First-principles data

Task: estimate the HSE06 ΔSCF on r2SCAN+rVV10 geometries result for a C atom (in C7H12HfNO; bonded to 3 H and N; one of 2 alike) of the adsorbed product of the step O-Hf(C5H5)(NMe2)2* + H2O → O-Hf(C5H5)(NMe2)(OH)* + HNMe2 (earlier: HfCp(NMe2)3 binds at O-H and loses NMe2 as HNMe2) on hydroxylated monoclinic ZrO2 (001) facet with 7.5 μ-OH groups per nm² (coverage 0.93 × 10¹⁴ cm⁻²) (remark: not checked against measurements; the product may have lower forms).
Answer: C 1s BE shift with respect to C attached to 3 H and one N in the free CpHf(NMe2)3 molecule -0.45 eV

Task: estimate the LAK on r2SCAN geometries result for a Zn atom (bonded to 3 O; to 4 O without the defect; 2.22 Å from the defect) at an O vacancy holding one H (charge +1; as H on metal; the missing O was bonded to 1 Ga and 2 Zn; nearest metals Ga at 1.7 Å, Zn at 2.0 Å, Zn at 2.2 Å, Zn at 2.9 Å and Zn at 3.8 Å) in gallium zinc oxide (amorphous, 1 Ga per 1 Zn) (remark: such values missed their lab check; a learned potential made the glass).
Answer: zinc-67 quadrupolar coupling C_Q 46.9 MHz

Task: estimate the LDA result for GaN with dual cation substitution by Be (16.7%) and Ge (16.7%) in the layered-hexagonal (h-BN-type) phase, layers held planar (no applied stress, one SQS realization with cell contents Ga32Be8Ge8N48) (remark: the same calculation in HSE06 missed its lab check).
Answer: calculated band gap (counting any defect levels) 1.12 eV

Task: estimate the PBEsol on HSE06 geometries result for the W_Hf-Mg_Hf complex in HZO in Pc, No. 7 (polar orthorhombic phase, Hf and Zr in alternate (001) planes, charge -2, spin 1, about C1 symmetry, nucleus: Hf with 7 O at 2.05 to 2.25 Å, 3.53 Å from the atom with the most spin).
Answer: Voronoi spin population of the atom 0.005 electrons